Q: What does PBEsol on HSE06 geometries give for C_Al-v_O in corundum (alumina) (charge 0, spin 1/2, about C1 symmetry, nucleus: Al with 5 O at 1.85 to 2.00 Å and 1 C at 2.23 Å, 2.23 Å from the atom with the most spin) (remark: this charge is never the stable one; the sign means little, as η is near 1)?
A: The ²⁷Al C_Q is -3.90 MHz.